Simulation summary

[DFT (LDA)] ZnAl3C3 (R3m, #160), (11-20)-oriented surface, 5.1 Å slab: near-Fermi-level density of states (DOS, window half-width ≈ 0.2 eV) = 0.167 states/eV per atom
[DFT-PBE] Ti2Pt2GeSi (P-4m2), neutral Pt-on-Ge antisite, under -0.75% of biaxial strain in the (001) plane, 48-atom cell: net μ_spin per cell = 1.999 μB, largest atomic spin magnetic moment = 0.265 μB
[r2SCAN+D3(BJ)] WMoS3Se (Cm, #8), atomically thin sheet, layer count 2 (remark: doubtful): ionization potential = 5.81 eV
[rev-vdW-DF2] Zr2Au (I4/mmm), (100) surface, 6.6 Å film: near-Fermi-level density of states (DOS, window half-width ≈ 0.2 eV) = 1.206 states/eV per atom